- Ba2YS3, (10-10) film, about 14 Å thick (on the ordered crystal's own axes), with Pb for the outermost Ba: DFT-r2SCAN theoretical bandgap 0.00 eV
- ordered Hg0.6Zn0.4Se0.4Te0.6 (010) (Cm), 6.5 Å thick: DFT-HSE06 theoretical bandgap 1.80 eV
- AlCV2 (R3m): DFT-HSE06 theoretical bandgap 0.00 eV [experiment: AlCV2 (MAX phase, P63/mmc): band gap = 0 eV (a metal, no gap)]
- Mo3Ti (110) (Fm-3m), 4.4 Å thick: r²SCAN+SOC theoretical bandgap 0.00 eV
- BeP2Rb4, (11-20)-oriented slab, ca. 9 Å thick, in the ordered crystal's own setting, outermost Be sites occupied by Sn: HSEsol theoretical bandgap 0.60 eV
- ordered Mg0.2Hg0.8S0.2Se0.8 (Cm): DFT-r2SCAN theoretical bandgap 0.00 eV
- Cl6K2LiSc (I4/m): HISS theoretical bandgap 6.27 eV
- Cu6Pt5Zn (001) (Immm), 17.1 Å thick: DFT-PBEsol theoretical bandgap 0.00 eV
- SScZr (100) (P4/nmm), 3.6 Å thick: SG4 theoretical bandgap 0.00 eV
- S5Sn4 (001) (I4/m), 8.3 Å thick: DFT-r2SCAN theoretical bandgap 0.00 eV
- ordered Mg0.2Cd0.2Zn0.6Te (010) (Cm), 8.8 Å thick: DFT-PBEsol theoretical bandgap 1.86 eV
- Br5Cs2MoO (100) (I4mm), 11.2 Å thick: HISS theoretical bandgap 3.28 eV
- C4CrMo2Ti (Pmm2): mBEEF theoretical bandgap 0.00 eV
- Cl3MnTl (001) (Pnma), 7.2 Å thick: HSE12s theoretical bandgap 4.45 eV
- As3BiPd4 (010) (Imm2), 12.0 Å thick: DFT-HSE06 theoretical bandgap 0.00 eV
- MoW5 (110) (P4/mmm), 8.9 Å thick: DFT-HSE06 theoretical bandgap 0.00 eV
- AgBrCl (Cm): HSE06+D3(BJ) theoretical bandgap 0.00 eV
- Cd2SeTe (P4/nmm), (100) surface, 4.2 Å film: vdW-DF3-opt2 theoretical bandgap 0.56 eV
- Se8TaZr3 (R-3m): HISS theoretical bandgap 0.00 eV
- ZrSnS4 (Cm), sheet, 4 layers: r²SCAN+SOC theoretical bandgap 0.63 eV
- Al3Ga2Zr, (001)-oriented slab, ca. 12 Å thick, in the ordered crystal's own setting, outermost Al sites occupied by In: DFT-HSE06 theoretical bandgap 0.00 eV
- Sn2WMo2S10 (Cm), sheet, 1 layer: GAM theoretical bandgap 0.37 eV
- Pd2TiZn3 (110) (P4mm), 4.5 Å thick: PBEsol+DMFT theoretical bandgap 0.00 eV
- Ge2La2NSc2 (100) (I4/mmm), 6.5 Å thick: DFT-HSE06 theoretical bandgap 0.00 eV
- Bi2S2Se (Immm): DFT-r2SCAN theoretical bandgap 1.06 eV
- ordered Sr0.5Ca1.5Ge (110) (Pmc21), 12.8 Å thick: DFT-r2SCAN theoretical bandgap 0.46 eV
- CuF6LiNa (P312): DFT-HSE06 theoretical bandgap 0.00 eV
- CdGaPt2 (Fmmm): DFT-HSE06 theoretical bandgap 0.00 eV
- Ru4Ni3, (100) film, about 8 Å thick ({221} on the underlying cubic axes): DFT-HSE06 theoretical bandgap 0.00 eV
- AlBaSi2Zn (100) (I-4m2), 4.4 Å thick: DFT-HSE06 theoretical bandgap 0.00 eV
- Cd2GeSe4 (101) (I-42m), 5.2 Å thick: HISS theoretical bandgap 3.38 eV
- HgSnBi2, (11-20) film, about 9 Å thick ({110} on the underlying cubic axes), with Cd for the outermost Hg: DFT-HSE06 theoretical bandgap 0.00 eV